{"formula": "Ti-doped 3C-SiC (F-43m) with 6.25% of the Si sites substituted (3.0×10²¹ cm⁻³)", "case": "neutral dopants in a periodic supercell, undoped r2SCAN lattice parameters, without SOC", "xc": "HSE06 on r2SCAN geometries", "remark": "not checked against measurements", "number of itinerant carriers in the host bands per dopant": 0.00, "calculated undoped host band gap [eV]": 2.223, "calculated gap between occupied and unoccupied bands of the doped supercell at the sampled k-points [eV]": 2.445}
{"formula": "2H-stacked WSe2 (P63/mmc) in which sulfur substitutes for 1% of the selenium atoms (impurity density 3.2×10²⁰ cm⁻³)", "case": "bulk layered structure, periodically repeated neutral impurities, r2SCAN+rVV10 lattice of the pure host, spin-orbit coupling not included", "xc": "TASK on r2SCAN+rVV10 geometries", "remark": "not checked against measurements", "number of itinerant carriers in the host bands per dopant": 0.00}
{"formula": "α-Ga2O3 (R-3c) with Sb on 3.12% of the Ga sites (1.3×10²¹ cm⁻³)", "case": "periodic array of neutral dopants, at the undoped r2SCAN lattice, no spin-orbit coupling", "xc": "TASK on r2SCAN geometries", "remark": "not checked against measurements; one dopant per cell can't show mixed charge states", "number of itinerant carriers in the host bands per dopant": 0.00}
{"formula": "Zn2SnO4 (P4122) with Ge on 6.25% of the Zn sites (1.5×10²¹ cm⁻³)", "case": "periodic array of neutral dopants, site beside 4 O, at the undoped r2SCAN lattice, site symmetry 2, no spin-orbit coupling", "xc": "LAK on r2SCAN geometries", "remark": "not checked against measurements; another form is close in energy, and other methods may prefer it; one dopant per cell can't show mixed charge states", "number of itinerant carriers in the host bands per dopant": 0.00}
{"formula": "hexagonal SiC (4H, P6₃mc) containing 7.6×10²⁰ Zn atoms/cm³ in place of 1.56% of the Si atoms", "case": "neutral dopant in a periodic supercell, hexagonal site with 4 C neighbors, undoped r2SCAN lattice parameters, 3m site symmetry, without SOC", "xc": "HSE06 on r2SCAN geometries", "remark": "not checked against measurements; another form is close in energy, and other methods may prefer it; one dopant per cell can't show mixed charge states", "number of itinerant carriers in the host bands per dopant": 0.00}
{"formula": "InGaZnO4 (R3m) with P on 11.1% of the In sites (1.4×10²¹ cm⁻³)", "case": "crystal with Ga and Zn in separate layers, periodic array of neutral dopants, at the undoped r2SCAN lattice, site symmetry m, no spin-orbit coupling", "xc": "TASK on r2SCAN geometries", "remark": "not checked against measurements; another form is close in energy, and other methods may prefer it; one dopant per cell can't show mixed charge states", "number of itinerant carriers in the host bands per dopant": 0.00}
{"formula": "Pb-doped 3C-SiC (F-43m) with 6.25% of the Si sites substituted (3.0×10²¹ cm⁻³)", "case": "neutral dopants in a periodic supercell, undoped r2SCAN lattice parameters, without SOC", "xc": "r²SCAN", "remark": "not checked against measurements", "number of itinerant carriers in the host bands per dopant": 0.00}
{"formula": "Ga-site-doped GaN (P63mc, [Hg]/([Hg]+[Ga]) = 6.25%, N_Hg = 2.7×10²¹ cm⁻³)", "case": "neutral dopants in a periodic supercell, undoped r2SCAN lattice parameters, without SOC", "xc": "HSE06 on r2SCAN geometries", "remark": "not checked against measurements; one dopant per cell can't show mixed charge states", "number of itinerant carriers in the host bands per dopant": 0.00}
{"formula": "Bi-doped GaSb (F-43m, 5.5×10²⁰ cm⁻³, 3.12% of Sb sites substituted)", "case": "neutral dopants in a periodic supercell, lattice constants fixed at the undoped r2SCAN+rVV10 values, without SOC", "xc": "TASK on r2SCAN geometries", "remark": "not checked against measurements", "number of itinerant carriers in the host bands per dopant": 0.00}
{"formula": "InP (F-43m) with N on 3.12% of the P sites (6.1×10²⁰ cm⁻³)", "case": "periodic array of neutral dopants, at the undoped r2SCAN+rVV10 lattice, no spin-orbit coupling", "xc": "HSE06 on r2SCAN geometries", "remark": "not checked against measurements", "number of itinerant carriers in the host bands per dopant": 0.00, "calculated undoped host band gap [eV]": 1.397, "calculated gap between occupied and unoccupied bands of the doped supercell at the sampled k-points [eV]": 1.043}
{"formula": "BAs (F-43m) with a substitutional oxygen concentration of 2.3×10²¹ cm⁻³ (6.25% of the arsenic sublattice)", "case": "periodically repeated neutral impurities of C_2v symmetry, r2SCAN lattice of the pure host, spin-orbit coupling not included", "xc": "TASK on r2SCAN geometries", "remark": "not checked against measurements; one dopant per cell can't show mixed charge states", "number of itinerant carriers in the host bands per dopant": 0.00}
{"formula": "InGaZnO4 (R3m) with [Pb_Ga] = 7.7×10²⁰ cm⁻³ (6.25% of all Ga sites)", "case": "crystal with separate Ga and Zn layers, neutral dopants in a periodic supercell, undoped r2SCAN lattice parameters, without SOC", "xc": "LAK on r2SCAN geometries", "remark": "not checked against measurements; one dopant per cell can't show mixed charge states", "number of itinerant carriers in the host bands per dopant": 0.00}
{"formula": "Y-doped InP (F-43m, 3.1×10²⁰ cm⁻³, 1.56% of In sites substituted)", "case": "neutral dopants in a periodic supercell, lattice constants fixed at the undoped r2SCAN+rVV10 values, without SOC", "xc": "LAK on r2SCAN geometries", "remark": "not checked against measurements", "number of itinerant carriers in the host bands per dopant": 0.00}
{"formula": "GaAs (F-43m) with a substitutional thallium concentration of 1.4×10²¹ cm⁻³ (6.25% of the gallium sublattice)", "case": "neutral dopants in a periodic supercell, undoped r2SCAN lattice parameters, without SOC", "xc": "HSE06 on r2SCAN geometries", "remark": "not checked against measurements", "number of itinerant carriers in the host bands per dopant": 0.00, "calculated undoped host band gap [eV]": 1.300, "calculated gap between occupied and unoccupied bands of the doped supercell at the sampled k-points [eV]": 1.223}
{"formula": "germanium (space group Fd-3m) with a substitutional titanium concentration of 1.4×10²¹ atoms/cm³ (3.12 at.%)", "case": "neutral dopants in a periodic supercell, undoped r2SCAN lattice parameters, without SOC, CBM taken at L", "xc": "LAK on r2SCAN geometries", "remark": "not checked against measurements", "number of itinerant carriers in the host bands per dopant": 0.00}
{"formula": "manganese-doped R3m InGaZnO4 with a dopant concentration of 1.4×10²¹ cm⁻³ (11.1% of the gallium sites)", "case": "crystal with separate Ga and Zn layers, neutral dopants in a periodic supercell, undoped r2SCAN lattice parameters, without SOC", "xc": "r²SCAN", "remark": "not checked against measurements; one dopant per cell can't show mixed charge states", "number of itinerant carriers in the host bands per dopant": 0.00}
{"formula": "Bi-doped β-Ga2O3 (C2/m, 4.17% of Ga sites substituted, 1.6×10²¹ cm⁻³)", "case": "neutral dopant in a periodic supercell, site coordinated by 6 O, undoped r2SCAN lattice parameters, C_s site symmetry, without SOC", "xc": "r²SCAN", "remark": "not checked against measurements; one dopant per cell can't show mixed charge states", "number of itinerant carriers in the host bands per dopant": 0.00}
{"formula": "2H-stacked MoTe2 (P63/mmc) in which selenium substitutes for 2.08% of the tellurium atoms (impurity density 5.4×10²⁰ cm⁻³)", "case": "bulk layered structure, periodically repeated neutral impurities, r2SCAN+rVV10 lattice of the pure host, spin-orbit coupling not included", "xc": "LAK on r2SCAN+rVV10 geometries", "remark": "not checked against measurements", "number of itinerant carriers in the host bands per dopant": 0.00}
{"formula": "AlP (F-43m) with a substitutional oxygen concentration of 1.5×10²¹ cm⁻³ (6.25% of the phosphorus sublattice)", "case": "neutral dopants in a periodic supercell, lattice constants fixed at the undoped r2SCAN values, 3m site symmetry, without SOC", "xc": "r²SCAN", "remark": "not checked against measurements; one dopant per cell can't show mixed charge states", "number of itinerant carriers in the host bands per dopant": 0.00}
{"formula": "MgZnO2(Pmc21):Sb_Zn 12.5%, 2.6×10²¹ cm⁻³", "case": "ordered (non-random) alloy, ordered array of neutral dopants, undoped-host r2SCAN cell, site point group Cs, SOC off", "xc": "HSE06 on r2SCAN geometries", "remark": "not checked against measurements; the host is distorted throughout the cell; another form is close in energy, and other methods may prefer it; one dopant per cell can't show mixed charge states", "number of itinerant carriers in the host bands per dopant": 0.00}
{"formula": "Zr-doped rutile GeO2 (P42/mnm) with 2.08% of the Ge sites substituted (7.5×10²⁰ cm⁻³)", "case": "neutral dopants in a periodic supercell, undoped r2SCAN lattice parameters, without SOC", "xc": "LAK on r2SCAN geometries", "remark": "not checked against measurements", "number of itinerant carriers in the host bands per dopant": 0.00}